Simulation summary

Q: What does DFT (r2SCAN) give for orthorhombic potassium lithium gallium nitride K2LiGaN2 [Ibam, No. 72]?
A: The net magnetization is 0.00 Bohr magnetons per atom.

Q: What does DFT (r2SCAN) give for hexagonal Ba2La3Sb3As [P63/mcm, No. 193] (remark: the magnetic order is undecided)?
A: The net magnetization is 0.08 Bohr magnetons per atom.

Q: What does r²SCAN+U+rVV10 give for triclinic Fe3NBr4 [P1, No. 1]?
A: The net magnetization is 0.00 Bohr magnetons per atom.

Q: What does DFT (r2SCAN) give for tetragonal potassium palladium arsenide KPd2As2 [I4/mmm, No. 139]?
A: The net magnetization is 0.00 Bohr magnetons per atom.

Task: estimate the HSE06+D3 result for trigonal lead zirconium oxide Pb2ZrO6 [P-31m, No. 162].
Answer: net magnetization 0.00 Bohr magnetons per atom

Task: estimate the r²SCAN+rVV10 result for orthorhombic K2BaMgBi2 intermetallic [Pmc21, No. 26].
Answer: net magnetization 0.00 Bohr magnetons per atom

Q: What does DFT (r2SCAN) give for half-Heusler MnIrSn?
A: The net magnetization is 0.00 Bohr magnetons per atom.

Task: estimate the r²SCAN+rVV10 result for monoclinic Na2Si3O7·H2O [P21/c, No. 14].
Answer: net magnetization 0.00 Bohr magnetons per atom

Task: estimate the DFT (r2SCAN) result for monoclinic CsCr3OS4 [C2/m, No. 12].
Answer: net magnetization 0.00 Bohr magnetons per atom

Task: estimate the r²SCAN+rVV10 result for triclinic cesium indium tin selenide CsInSn2Se6 [P1, No. 1].
Answer: net magnetization 0.00 Bohr magnetons per atom

Q: What does r²SCAN+D4 give for Ac3Te2I5 [P21/m]?
A: The net magnetization is 0.00 Bohr magnetons per atom.

Task: estimate the DFT (r2SCAN) result for orthorhombic lutetium oxide hydroxide [Pnma, No. 62].
Answer: net magnetization 0.00 Bohr magnetons per atom